Simulation summary

Within r2SCAN+rVV10, Pt(MeCp)Me3 adsorbed on Si(111), with one Cl on each top Si atom (coverage 0.87 per nm², intact) is found to have a net Bader charge on the adsorbate of 0.02 e and a vacuum level shift on adsorption of -0.06 eV.
Mg on Al's site next to interstitial H in α-Al2O3 (space group R-3c) (net spin 0 μB at charge 0 and 1 μB at charge -1, in a metastable form at charge 0) was studied in DFT-r2SCAN (remark: one charge is never the lowest (negative U); one vibration describes it poorly; such values missed their lab check), where its Huang Rhys factor (charge 0, from the geometry of charge -1) equals 26, its effective phonon energy (charge 0, along the 0/-1 configuration coordinate) equals 152 meV and its effective phonon energy (charge -1, along the 0/-1 configuration coordinate) equals 70 meV.
Within DFT-r2SCAN, a Ga atom (bonded to 4 O; 3.25 Å from the defect) at an O vacancy (charge +2; the missing O was bonded to 2 In and 1 Ga; nearest metals Ga at 2.0 Å, In at 2.2 Å, In at 2.5 Å, Ga at 3.3 Å and Zn at 3.6 Å) in amorphous In-Ga-Zn-O (In:Ga:Zn = 2:1:2) (remark: not checked against measurements; a learned potential made the glass; includes a lasting rearrangement of the glass; without the cell's charged background, about 0.2 eV higher per unit of positive charge; with the core hole its sign may differ) is found to have an initial-state Ga 1s binding-energy shift (relative to its element's mean in the defect-free film) of -0.07 eV and an initial-state Ga 1s binding-energy shift (relative to the same atom without the defect) of -0.15 eV.
Within r2SCAN+rVV10, the reaction 1/2 O2(g) → O(surface) on rearranged bare C54-TiSi2(001) carrying 23.0 adsorbed O per nm² (1.57 nm² slab cell) (remark: not checked against measurements; a rebuilt layer, which a real surface needn't reach) is found to have a mean reaction energy (from zero up to this coverage) of -4.36 eV and a mean reaction energy (from 15.3 per nm² up to this coverage) of -4.46 eV.